Calculated properties

Crystal; Theory; Remark; Result; observed
I41/amd ScVO4(100) on P-4m2 InGaSb2(100) [zincblende (110)]; r²SCAN+rVV10; -; "ideal work of separation 0.64 J/m^2; minimum atom–atom distance between film and substrate 2.23 Å; interfacial dipole energy 0.40 eV"; -
C2/m TaTe2(20-1) on P63/mmc Pm(0001); r²SCAN+rVV10; -; "ideal work of separation 2.29 J/m^2; minimum atom–atom distance between film and substrate 3.10 Å; ΔΦ (TaTe2 relative to Pm) 1.61 eV"; -
L12 Ni3Si(110) on C-type Lu2O3(110); r²SCAN+rVV10; this method failed a lab check: work of separation; ideal work of separation 2.48 J/m^2; -
monoclinic Pt6Si5(001) on hexagonal YGa2(0001); r²SCAN+rVV10; -; "ideal work of separation 3.43 J/m^2; minimum atom–atom distance between film and substrate 2.76 Å; ΔΦ (Pt6Si5 relative to YGa2) 1.40 eV"; -
cubic LaN(100) on rhombohedral Al2O3(11-23); r²SCAN+rVV10; -; "ideal work of separation 2.20 J/m^2; minimum atom–atom distance between film and substrate 1.82 Å; interfacial dipole energy -0.72 eV"; -
hexagonal LaGa2(10-11) on orthorhombic ScAlN2(110) [wurtzite (10-10)]; r²SCAN+rVV10; this method failed a lab check: work of separation; ideal work of separation 1.47 J/m^2; -
tetragonal Ga2AsP(100) [zincblende (110)] on monoclinic Al2O3(100); r²SCAN+rVV10; -; "ideal work of separation 0.31 J/m^2; minimum atom–atom distance between film and substrate 2.08 Å; interfacial dipole energy 0.25 eV"; -
cubic Fe(110) on SiC(110) [F-43m]; r²SCAN+rVV10; this method failed a lab check: work of separation; ideal work of separation 3.80 J/m^2; -
Pnma YF3(010) on Pa-3 SrN2O6(110); r²SCAN+rVV10; -; "ideal work of separation 0.48 J/m^2; minimum atom–atom distance between film and substrate 2.40 Å; interfacial dipole energy 0.12 eV"; -
tetragonal Co2B(101) on hexagonal MoC(10-10); r²SCAN+rVV10; -; "ideal work of separation 4.80 J/m^2; minimum atom–atom distance between film and substrate 1.62 Å; ΔΦ (Co2B relative to MoC) -0.85 eV"; -
Pb(111) on BN(0001) (layered boron nitride structure); r²SCAN+rVV10; this method failed its lab check; "ideal work of separation 0.34 J/m^2; work of adhesion Wad (at most 2γ_metal) 0.34 J/m^2; wetting angle θ 105 °"; Pb on BN (cubic): work of adhesion 0.19 J/m² (973 K, liquid metal, in vacuum, contact angle)
hexagonal InN(11-20) on cubic BP(111)B; r²SCAN+rVV10; -; "ideal work of separation 2.14 J/m^2; minimum atom–atom distance between film and substrate 1.29 Å; interfacial dipole energy -0.29 eV"; -
I-42d CdSnP2(110) on I4/mcm KN3(112); r²SCAN+rVV10; -; "ideal work of separation 0.49 J/m^2; minimum atom–atom distance between film and substrate 2.30 Å; interfacial dipole energy 2.28 eV"; -
orthorhombic Hf3AlN(001) on hexagonal Ho(10-11); r²SCAN+rVV10; -; "ideal work of separation 2.79 J/m^2; minimum atom–atom distance between film and substrate 2.43 Å; ΔΦ (Hf3AlN relative to Ho) 0.42 eV"; -
rhombohedral YOF(0001) on rhombohedral CsICl2(01-12); r²SCAN+rVV10; -; "ideal work of separation 0.18 J/m^2; minimum atom–atom distance between film and substrate 2.88 Å; interfacial dipole energy 0.18 eV"; -
D03 Fe3Si(110) on tetragonal AgIn5Se8(001); r²SCAN+rVV10; this method failed a lab check: work of separation; ideal work of separation 1.44 J/m^2; -